Mn3Fe2Ni (Pmm2) by MACE-MPA-0 (machine-learned potential) => lowest optical phonon frequency at Γ (imaginary shown as negative) 82.80 cm-1
InGaSeTe (R3m), +3% biaxial strain in the (0001) plane, other dimensions held by DFT (LDA) => lowest optical phonon frequency at Γ (imaginary shown as negative) 41.11 cm-1
chalcopyrite CdSnP2 (I-42d) by MACE-MPA-0 (machine-learned potential) => lowest optical phonon frequency at Γ (imaginary shown as negative) 52.41 cm-1
tantalum titanium nitride (TaTiN2) (P4/mmm, tetragonal) by CHGNet 0.3.0 (machine-learned potential) => lowest optical phonon frequency at Γ (imaginary shown as negative) -133.5 cm-1
Cd5MgS2Se4 (P3m1) by PET-OMat-S (machine-learned potential) => lowest optical phonon frequency at Γ (imaginary shown as negative) 23.75 cm-1
tetragonal silicon(IV) sulfide (I-42d, tetragonal), -1.5% axial strain in the [100] direction by DFT (r2SCAN) => lowest optical phonon frequency at Γ (imaginary shown as negative) 124.7 cm-1
Zn3InAlO6 (R3m), -1% uniaxial strain along [0001] by PET-MAD-S 1.6 (machine-learned potential) => lowest optical phonon frequency at Γ (imaginary shown as negative) 54.69 cm-1
Hg (P6/mmm) by DFT-PBE => lowest optical phonon frequency at Γ (imaginary shown as negative) 11.65 cm-1
In4P3Sb (R3m) by PET-OMAD-S (machine-learned potential) => lowest optical phonon frequency at Γ (imaginary shown as negative) 25.43 cm-1
lithium gallium carbide (LiGaC) (P63/mmc, hexagonal) by MACE-MPA-0 (machine-learned potential) => lowest optical phonon frequency at Γ (imaginary shown as negative) -88.23 cm-1
TaSiC2 (P3m1, trigonal) by PET-OMat-S (machine-learned potential) => lowest optical phonon frequency at Γ (imaginary shown as negative) 36.11 cm-1
niobium monophosphide (I41md, tetragonal) by DFT-PBE => lowest optical phonon frequency at Γ (imaginary shown as negative) 181.1 cm-1